First-principles data

According to MACE-MPA-0 (machine-learned potential), Si2ZrGeO8 (I-42m, tetragonal) has an elastic constant C11 of 323.6 GPa, an elastic constant C12 of 167.6 GPa, an elastic constant C13 of 97.02 GPa, an elastic constant C33 of 57.75 GPa and an elastic constant C44 of 7.83 GPa.
At the HSEsol+SOC level, LaSn (Pm-3m, cubic) (remark: doubtful: the cell is unstable against strain in DFT) shows an elastic constant C11 of -39.42 GPa, an elastic constant C12 of 106.7 GPa and an elastic constant C44 of -33.91 GPa.
According to SevenNet-0 (machine-learned potential), Sr8Ir4CoPd3 (R3m, rhombohedral) has an elastic constant C11 of 54.96 GPa, an elastic constant C12 of 47.52 GPa, an elastic constant C13 of 0.04 GPa, an elastic constant C33 of 0.07 GPa and an elastic constant C44 of -0.03 GPa.
According to MACE-MPA-0 (machine-learned potential), AgCu2Al3 (P-3m1, trigonal) has an elastic constant C11 of 112.2 GPa, an elastic constant C12 of 96.69 GPa, an elastic constant C13 of 67.34 GPa, an elastic constant C33 of 123.3 GPa and an elastic constant C44 of -9.29 GPa.
At the PET-OMat-S (machine-learned potential) level, CdAl4P4Se (R3m, rhombohedral) shows an elastic constant C11 of 124.9 GPa, an elastic constant C12 of 51.14 GPa, an elastic constant C13 of 41.31 GPa, an elastic constant C33 of 143.3 GPa and an elastic constant C44 of -10.68 GPa.
At the PET-OMat-S (machine-learned potential) level, Ga3Cu3SeS5 (P31m, trigonal) shows an elastic constant C11 of -45.59 GPa, an elastic constant C12 of 206.6 GPa, an elastic constant C13 of 49.39 GPa, an elastic constant C33 of 151.9 GPa and an elastic constant C44 of -47.20 GPa.
At the rVV10 level, SnBiAs2 (R3m, rhombohedral) (remark: doubtful: the cell is unstable against strain in DFT) shows an elastic constant C11 of 66.62 GPa, an elastic constant C12 of 32.02 GPa, an elastic constant C13 of 18.27 GPa, an elastic constant C33 of 40.22 GPa and an elastic constant C44 of -13.67 GPa.
At the r2SCAN+rVV10 level, VSeTe (P3m1, trigonal) (remark: doubtful: the cell is unstable against strain in DFT) shows an elastic constant C11 of 40.71 GPa, an elastic constant C12 of 79.09 GPa, an elastic constant C13 of 15.97 GPa, an elastic constant C33 of 40.09 GPa and an elastic constant C44 of -3.08 GPa.
According to GGA-PBEsol, MnAl (Pm-3m) (remark: doubtful: the cell is unstable against strain in DFT) has an elastic constant C11 of 151.2 GPa, an elastic constant C12 of 174.7 GPa and an elastic constant C44 of 109.7 GPa.
At the PET-MAD-S 1.6 (machine-learned potential) level, ZnGeSb (P-3m1) shows an elastic constant C11 of 99.22 GPa, an elastic constant C12 of 40.12 GPa, an elastic constant C13 of 4.59 GPa, an elastic constant C33 of 52.10 GPa and an elastic constant C44 of -20.83 GPa.
At the r²SCAN level, NaCl-type NpP (remark: doubtful) shows an elastic constant C11 of 211.0 GPa, an elastic constant C12 of 101.8 GPa and an elastic constant C44 of -14.60 GPa.
According to MACE-MPA-0 (machine-learned potential), LaAlAs2O6 (R-3, rhombohedral) has an elastic constant C11 of 199.9 GPa, an elastic constant C12 of 115.0 GPa, an elastic constant C13 of 45.47 GPa, an elastic constant C33 of 184.7 GPa and an elastic constant C44 of -6.79 GPa.
At the PET-OMat-S (machine-learned potential) level, Pd3In (Fm-3m, cubic) shows an elastic constant C11 of 124.2 GPa, an elastic constant C12 of 146.4 GPa and an elastic constant C44 of 82.64 GPa.
At the SevenNet-0 (machine-learned potential) level, CuSnO3 (R-3, rhombohedral) shows an elastic constant C11 of 207.1 GPa, an elastic constant C12 of 196.8 GPa, an elastic constant C13 of 114.2 GPa, an elastic constant C33 of 180.7 GPa and an elastic constant C44 of -78.03 GPa.
According to PET-OMat-S (machine-learned potential), FePtSi (P63/mmc, hexagonal) (with the lattice vectors of FeNiSi) has an elastic constant C11 of 458.1 GPa, an elastic constant C12 of 575.2 GPa, an elastic constant C13 of 255.2 GPa, an elastic constant C33 of 622.8 GPa and an elastic constant C44 of 93.06 GPa.
According to PET-OMat-S (machine-learned potential), RuNi3SiGe (P-6m2, hexagonal) has an elastic constant C11 of 133.5 GPa, an elastic constant C12 of 363.8 GPa, an elastic constant C13 of 115.6 GPa, an elastic constant C33 of 291.1 GPa and an elastic constant C44 of 3.10 GPa.
At the PBEsol+D3(BJ) level, Cu3P (Pm-3m, cubic) (remark: doubtful: the cell is unstable against strain in DFT) shows an elastic constant C11 of 215.1 GPa, an elastic constant C12 of 8.41 GPa and an elastic constant C44 of -7.78 GPa.
According to PET-MAD-S 1.6+D3(BJ) (machine-learned potential), CuBGe4N4 (P-43m, cubic) has an elastic constant C11 of 53.54 GPa, an elastic constant C12 of 53.93 GPa and an elastic constant C44 of -7.89 GPa.
According to GGA-PBEsol, K2GeI6 (I4/m, tetragonal) (remark: doubtful: the cell is unstable against strain in DFT) has an elastic constant C11 of 16.48 GPa, an elastic constant C12 of 19.81 GPa, an elastic constant C13 of 11.23 GPa, an elastic constant C33 of 21.20 GPa and an elastic constant C44 of 4.62 GPa.
At the SevenNet-0 (machine-learned potential) level, Tl3WO3F3 (R3) shows an elastic constant C11 of 36.84 GPa, an elastic constant C12 of 32.55 GPa, an elastic constant C13 of 23.70 GPa, an elastic constant C33 of 27.60 GPa and an elastic constant C44 of 7.45 GPa.
According to PET-OMat-S (machine-learned potential), AgI3 (R-3m, rhombohedral) has an elastic constant C11 of 19.67 GPa, an elastic constant C12 of 12.15 GPa, an elastic constant C13 of 18.24 GPa, an elastic constant C33 of 82.92 GPa and an elastic constant C44 of 0.02 GPa.
According to PET-OMat-S (machine-learned potential), TiCoCuNi (F-43m, cubic) (remark: doubtful: the cell is unstable against strain in DFT) has an elastic constant C11 of 138.9 GPa, an elastic constant C12 of 180.8 GPa and an elastic constant C44 of 98.57 GPa.
According to r²SCAN, Fe6NO (R-3, rhombohedral) (remark: doubtful) has an elastic constant C11 of 200.0 GPa, an elastic constant C12 of 206.3 GPa, an elastic constant C13 of 105.8 GPa, an elastic constant C33 of 259.1 GPa and an elastic constant C44 of -5.17 GPa.
According to PET-OMat-S (machine-learned potential), Pd4NiCuGa2 (P4/mmm, tetragonal) (remark: doubtful: the cell is unstable against strain in DFT) has an elastic constant C11 of 249.3 GPa, an elastic constant C12 of 66.30 GPa, an elastic constant C13 of 144.9 GPa, an elastic constant C33 of 194.1 GPa and an elastic constant C44 of 77.50 GPa.
At the r²SCAN level, MgCdY6Sn4 (P4/mmm) (remark: doubtful: the cell is unstable against strain in DFT) shows an elastic constant C11 of 30.87 GPa, an elastic constant C12 of 91.19 GPa, an elastic constant C13 of 54.58 GPa, an elastic constant C33 of 75.92 GPa and an elastic constant C44 of -15.84 GPa.
At the SevenNet-l3i5 (machine-learned potential) level, Ir2PtAl3 (P4/mmm, tetragonal) (with the lattice vectors of Co2PtAl3) shows an elastic constant C11 of 346.1 GPa, an elastic constant C12 of 329.1 GPa, an elastic constant C13 of 339.9 GPa, an elastic constant C33 of 307.5 GPa and an elastic constant C44 of 112.6 GPa.
According to MACE-MPA-0 (machine-learned potential), Cu7Pb (I4/mmm, tetragonal) (with the lattice vectors of Fe7Pb) has an elastic constant C11 of 194.3 GPa, an elastic constant C12 of 55.11 GPa, an elastic constant C13 of 131.1 GPa and an elastic constant C33 of 135.4 GPa.
According to GGA-PBEsol, Mn2Ir4GaAl (P4/mmm, tetragonal) has an elastic constant C11 of 426.7 GPa, an elastic constant C12 of 118.4 GPa, an elastic constant C13 of 216.4 GPa, an elastic constant C33 of 330.3 GPa, an elastic constant C44 of 153.7 GPa and a Poisson's ratio (Hill average) of 0.321.
According to PET-MAD-S 1.6+D3(BJ) (machine-learned potential), AgCN (P6mm, hexagonal) (remark: doubtful: it relaxed to a cell whose proportions differ from the given one's by over 8%) has an elastic constant C11 of 22.40 GPa, an elastic constant C12 of 9.47 GPa, an elastic constant C13 of -0.60 GPa, an elastic constant C33 of 498.5 GPa and an elastic constant C44 of -4.64 GPa.
At the SevenNet-l3i5 (machine-learned potential) level, LiScO2 (R-3m, rhombohedral) (remark: doubtful: the cell is unstable against strain in DFT) shows an elastic constant C11 of 209.3 GPa, an elastic constant C12 of 65.69 GPa, an elastic constant C13 of 30.08 GPa, an elastic constant C33 of 263.0 GPa and an elastic constant C44 of -18.58 GPa.
At the MACE-MPA-0 (machine-learned potential) level, HfNb4CN4 (R3m) shows an elastic constant C11 of 301.3 GPa, an elastic constant C12 of 322.9 GPa, an elastic constant C13 of 247.4 GPa, an elastic constant C33 of 373.8 GPa and an elastic constant C44 of -130.6 GPa.
According to GGA-PBEsol, U2Ru3Al (P63/mmc) (remark: doubtful: the cell is unstable against strain in DFT) has an elastic constant C11 of 292.9 GPa, an elastic constant C12 of 114.9 GPa, an elastic constant C13 of 190.4 GPa, an elastic constant C33 of 313.9 GPa and an elastic constant C44 of -65.10 GPa.